Calculated properties

rhombohedral MgZn2WO6 [R3], neutral V(Mg) defect, simulation box of 40 atoms by GGA-PBEsol → total spin magnetic moment of the cell 2 Bohr magnetons, largest on-site spin moment 0.228 Bohr magnetons
hexagonal MgZrAl [P-62m], (10-10) facet, film thickness 20.4 Å by r2SCAN+rVV10 → work function Φ 3.94 eV
In3AlP4 [R-3m], (11-20) surface, 5.7 Å film by PET-OMAD-S (machine-learned potential) → surface formation energy 0.87 J/m2
tetragonal CaAuBi2 [P4/nmm], neutral Bi(Au) defect, supercell size: 32 atoms, reference: pure elements by HSE (remark: doubtful: it includes the strain energy of another functional's geometry) → ΔEf 0.87 eV
orthorhombic TlPS3 [Immm], (110) facet, film thickness 10.2 Å by GGA-PBEsol → surface formation energy 0.07 J/m2
ZrCd [P4/nmm], neutral Cd vacancy, 36-atom cell by HSE → electronic density of states near the Fermi level (within about 0.4 eV) 0.591 states/eV per atom
hexagonal close-packed Al, Ge(Al) defect, with 1.39% germanium by DFT-LDA (remark: doubtful) → electronic density of states near the Fermi level (within about 0.4 eV) 0.468 states/eV per atom
hexagonal Y2LuScO6 [P-6m2], (11-20) facet, film thickness 3.6 Å by r²SCAN → E_vac − E_VBM 5.52 eV